At the DFT (PBEsol) level, Cd₅S₃SeTe in R3m shows a ΔHf of -0.5 eV/atom.
According to DFT (PBEsol), YSc₂Al₃N₆ in P2/m has a ΔHf of -1.4 eV/atom.